## BaCoPd4 (P-6m2), (11-21)-oriented surface
DFT-PBEsol results
workfunction: 3.93 eV

## TiNb4Te2S6 (P-1), (01-1)-oriented surface
DFT-r2SCAN results
surface energy per unit area: 0.42 J/m2

## Cu2VO5 (C2/m)
DFT-r2SCAN results
cell volume per atom: 12.3 A^3/atom

## Ni2Sc2Te5 (C2/m)
r²SCAN+rVV10 results
ΔE_f: -0.77 eV/atom

## LiMnAs (P4/nmm)
DFT-r2SCAN results
calculated density: 4.17 g cm⁻³
formation energy ΔE_cp relative to the most competing phases: -63 meV/atom
cohesive energy of the solid: 3.27 eV/atom
observed: density = 4.02 g/cm³ (LiMnP type, measured density)

## Na2CrReO6 (P2_1/c)
r²SCAN+U results
cell volume per atom: 10.7 A^3/atom

## Co2RuBe3 (C2/m), (010) surface
DFT-r2SCAN results
surface energy per unit area: 2.50 J/m2

## Na4Fe2Mo3O14 (R3m)
r²SCAN+U results
cell volume per atom: 13.6 A^3/atom

## GaNbWO6 (P21)
DFT-r2SCAN results
theoretical minimum direct band gap: 1.34 eV

## MgZn2O3 (I4/mmm)
DFT-r2SCAN results
calculated density: 5.86 g cm⁻³
cohesive energy of the solid: 4.20 eV/atom

## Ni2MoSe5 (P312)
r²SCAN+rVV10 results
remark: the magnetic order is undecided
largest local moment: 0.80 μB
magnetization: 0.03 T
magnitude of the spin polarization at the Fermi level: 74 %

## Li2CaC4 (Pnma)
DFT-HSE06 results
theoretical minimum direct band gap: 4.40 eV

## ZnGa2SiS6 (Pna2_1)
r²SCAN+rVV10 results
ΔE_f: -0.83 eV/atom

## CoPdCu6 (Fm-3m), (110) surface
DFT-r2SCAN results
surface energy per unit area: 1.94 J/m2

## AgAlTi2O6 (C2/m)
DFT-r2SCAN results
cell volume per atom: 10.9 A^3/atom

## Au2Ga2SiO4 (R-3)
DFT-r2SCAN results
cell volume per atom: 16.8 A^3/atom

## CrRuTe3 (Pm)
r²SCAN+rVV10 results
remark: the magnetic order is undecided
largest local moment: 3.61 μB
magnetization: 0.34 T
magnitude of the spin polarization at the Fermi level: 59 %
energy by which FM order is favored over the best competing order: 0.0 meV per magnetic atom

## CsBaAs (F-43m), (111) surface
DFT-r2SCAN results
remark: may be polar
surface energy per unit area: 0.23 J/m2

## LuCu3CrTc3O12 (R-3)
r²SCAN+U results
calculated density: 7.24 g cm⁻³
formation energy ΔE_cp relative to the most competing phases: 42 meV/atom

## Ru2CrGa (Fm-3m)
DFT-r2SCAN results
ΔE_f: -0.21 eV/atom

## zinc-blende CdTe (F-43m)
HSE06+D3 results
magnetic moment per atom: 0.00 μB/atom

## tetrairon nitride (Cmce)
DFT-PBEsol results
largest local moment: 2.92 μB
magnetization: 1.81 T
magnitude of the spin polarization at the Fermi level: 28 %
energy by which FM order is favored over the best competing order: 8 meV per magnetic atom
observed: Fe4N (E2_1 cubic, Pm-3m): ordered moment = 2.98 μB (for Fe, 1a site); Fe4N (cubic, Pm-3m): saturation magnetisation = 1.89 T (298 K)

## Ni4Pd4CuCd (P4/mmm)
DFT-r2SCAN results
ΔE_f: -0.06 eV/atom

## Fr3RbPt2BiSb3 (Pm), (301)-oriented surface
r²SCAN+rVV10 results
remark: perhaps lowered by a distortion
surface energy per unit area: 0.37 J/m2

## GeTaSe4 (Pnnm)
r²SCAN+rVV10 results
calculated density: 6.03 g cm⁻³
formation energy ΔE_cp relative to the most competing phases: 45 meV/atom
cohesive energy of the solid: 4.44 eV/atom
DOS at E_F: 0.20 per eV per atom

## Ti2CO2 (C2/m)
r²SCAN+rVV10 results
cell volume per atom: 10.0 A^3/atom

## LaMoN3 (Pna2_1), (010)-oriented surface
DFT-r2SCAN results
surface energy per unit area: 1.27 J/m2

## orthorhombic perovskite SZO (Pnma), (121)-oriented surface
DFT-r2SCAN results
surface energy per unit area: 1.32 J/m2

## BaCr2As2 (I4/mmm)
DFT-r2SCAN results
ΔE_f: -0.74 eV/atom

## Co3Sn3As4 (P2_1/c)
r²SCAN+rVV10 results
ΔE_f: -0.14 eV/atom

## MoCr2Mn2 (I4/mmm), (110) surface
r²SCAN+rVV10 results
workfunction: 4.69 eV

## Mo6AgC (Amm2)
DFT-r2SCAN results
magnetic moment per atom: 0.00 μB/atom